| compound | case | theory | remark | lg θeq for molecular adsorption at 250 °C, with no reactions considered |
|---|---|---|---|---|
| methylated amorphous SiO2 (a model of SiOCH), with 2.8 Si-CH3 and 1.4 OH per nm² | bis(cyclopentadienyl)ruthenium adsorbed on a full inhibitor layer of acetic acid (bound by AcOH + OH* → C2H3O2* + H2O; 0.7 per nm²), 1.45 nm² cell, gas at 10 Pa | transition-state theory on optB88-vdW//r2SCAN+rVV10 | not checked against measurements; one patch of a glass that a learned potential made; the slab may have a lower form; with estimated vibrations | -6.2 |